Calculated properties

HSE gives Cl substituting for C (site 2 of 2) in HfNb2Ti3C6 [C2/m] (1 in 18) a N(E) within ~0.4 eV of EF of 0.209 states/eV per atom. GGA-PBEsol gives orthorhombic ZrRuAl intermetallic [Cmcm] a N(E) within ~0.4 eV of EF of 0.576 states/eV per atom. r²SCAN gives Mn substituting for V in VCo3 [Pm-3m] (1 in 8) (remark: doubtful) a N(E) within ~0.4 eV of EF of 0.800 states/eV per atom, a spin polarization P close to the Fermi level of -79.22 %, a net magnetic moment of the simulation cell (spin only) of 22.04 μ_B and a maximum local spin moment of 3.575 μ_B. GGA-PBEsol gives a neutral vacancy on the tin sublattice (site 1 of 2) in orthorhombic CaSn₂Bi₂ intermetallic [Cmcm] (supercell of 30 atoms) a N(E) within ~0.4 eV of EF of 0.511 states/eV per atom.